{"formula": "Hf4CN3", "sg": "C2/m, no. 12", "case": "(010) surface, 4.8 Å thick film", "xc": "r²SCAN", "WF [eV]": 3.50}
{"formula": "zirconium ditelluride", "sg": "P-3m1, no. 164", "case": "2D slab, 3 layers thick", "xc": "GGA-PBE", "WF [eV]": 4.83}
{"formula": "carbon", "case": "substitutional F impurity (F_C) in a sheet, 1/32 substitution", "xc": "r²SCAN", "WF [eV]": 4.84}
{"formula": "Ag2In3", "sg": "P-3m1, no. 164", "case": "(0001) surface, 17.5 Å thick film", "xc": "LDA", "WF [eV]": 4.48}
{"formula": "bcc molybdenum", "case": "(111) surface, 4.5 Å thick film", "xc": "r²SCAN", "WF [eV]": 3.90, "observed": "work function = 4.36 eV (bcc, single crystal, (111) face)"}
{"formula": "orthorhombic manganese phosphide", "sg": "Pnma, no. 62", "case": "(001) surface, 11.7 Å thick film", "xc": "GGA-PBE", "WF [eV]": 4.92}
{"formula": "TiSnS2Se2", "sg": "Pm, no. 6", "case": "2D slab, 1L nanosheet", "xc": "r2SCAN+D3(BJ)-ATM", "remark": "doubtful", "WF [eV]": 6.07}
{"formula": "ordered Zr0.5Ti0.5", "sg": "P-3m1, no. 164", "case": "(10-10) surface, 7.9 Å thick film", "xc": "optB86b-vdW", "WF [eV]": 4.00}
{"formula": "1T-platinum diselenide", "case": "2D slab, 3 layers thick", "xc": "PBE+D3(BJ)", "WF [eV]": 4.64}
{"formula": "MnNiAl", "sg": "P63/mmc", "case": "(11-20) surface, 6.2 Å film", "xc": "LDA", "WF [eV]": 4.75}
{"formula": "Te", "sg": "Pm-3m", "case": "(001) surface, 16.0 Å film", "xc": "GGA-PBE", "WF [eV]": 4.62, "observed": "Te (phase not stated): work function = 4.95 eV (listed as electronic, not thermal, work function)"}
{"formula": "LiZn", "case": "(111)-oriented slab, slab thickness of about 11 Å", "xc": "PBEsol+D3(BJ)", "WF [eV]": 2.84}